Simulation summary

| compound | space group | system | theory | remark | result |
|---|---|---|---|---|---|
| lithium hexafluorotitanate (Li2TiF6) | P-31m | - | DFT-HSE06 | doubtful: it includes the strain energy of another functional's geometry | E_form -3.40 eV atom⁻¹ |
| InGa5NPSb4 | Pmm2 | - | MACE-MPA-0 (machine-learned potential) | - | minimum optical phonon frequency ω_min at the Γ point (imaginary modes negative) 43.49 cm^-1 |
| SnHgSe | Cmme | pressurized to 3 GPa | DFT-HSE06 | - | theoretical energy gap 0.00 eV |
| ZrV3In2C2 | P3m1 | - | DFT-PBEsol | - | intrinsic resistivity at 300 K 67.4 μΩ cm |
| Mg4Hg2SeTe5 | P3m1 | - | B3PW91 | - | theoretical energy gap 1.05 eV |
| Li2MgSiTe4 | I-42m | uniaxial strain ε = -1% along [100] | DFT-HSE06 | - | theoretical lowest direct band-gap energy E_dir 2.249 eV |
| TlY2CsSe4 | P-6m2 | uniaxial strain ε = +1% along [0001] | DFT-PBEsol | - | low-frequency dielectric constant 15.9 |
| BiIn2SbS2 | Cm | - | HSE06+D3(BJ) | - | minimum optical phonon frequency ω_min at the Γ point (imaginary modes negative) 49.29 cm^-1 |
| PbAu | P21/m | - | DFT-HSE06 | doubtful | average Fermi velocity 11.31 10⁵ m/s |
| Al3As2Sb | P3m1 | - | WC | doubtful: it includes the strain energy of another functional's geometry | E_form -0.32 eV atom⁻¹ |
| TlS3Cl | R3m | - | DFT (LDA) | - | electron effective mass 3.61 mₑ |
| NaLi3Se2 | P-4m2 | - | DFT-r2SCAN | - | E_form -1.37 eV atom⁻¹ |
| Mg2SeTe | R-3m | uniaxial strain ε = +1% along [1-100] | PET-OMat-S (machine-learned potential) | - | minimum optical phonon frequency ω_min at the Γ point (imaginary modes negative) 67.06 cm^-1; mean κ_lat (T = 300 K) 2.002 W/m-K; in-plane (⊥ c) lattice thermal conductivity at 300 K 1.901 W/m-K; lattice contribution to the c-axis thermal conductivity at 300 K 2.205 W/m-K; directionally averaged lattice thermal conductivity at 300 K without isotope scattering 2.021 W/m-K |
| MgNiP | P-6m2 | - | DFT-PBEsol | without LO-TO splitting | highest-frequency Γ mode without LO–TO splitting 412 cm^-1 |
| AuRbKBr3Cl | Pm | - | revTPSS | doubtful: it includes the strain energy of another functional's geometry | E_form -1.17 eV atom⁻¹ |
| Ti2NSb | P63/mmc | - | DFT-r2SCAN | - | phonon contribution to the basal-plane electrical resistivity at 300 K 19.23 μΩ cm; phonon-limited electrical resistivity ρc at 300 K 22.14 μΩ cm; dimensionless electron–phonon coupling λel-ph 0.406; electron mean free path (EMFP) at 300 K 6.647 nm |